Computed values

MACE-MPA-0 (machine-learned potential) predicts that HfO4Sn in Cmmm, orthorhombic has a mean atomic volume of 12.7 Å3/atom.